DFT results

Compound & Space group & Theory & Formation energy per atom [eV per atom] \\
\hline
Cd$_4$Pd$_6$SnPb & C2/m, #12 & HSE06 hybrid DFT & -0.57 \\
TaMo$_3$S$_7$Te & P3m1, #156 & rev-vdW-DF2 & -0.95 \\